Computed values

crystal; space group; functional; result
K5Ba3Bi4Hf4O24; P-43m; r2SCAN; volume 14.4 Å³ per atom
Ag1 Ba2 O5 Ta1; Cmcm, No. 63; the study of doping limits (r2SCAN, against HSE06's band edges); n-type doping limit below the conduction-band bottom 1.49 eV